Calculated properties

B2NP in I-42d, -2% uniaxial strain along [100] | DFT-r2SCAN | strain energy per atom: 5.199 meV per atom | uniaxial stress σ (positive in tension): -9.388 GPa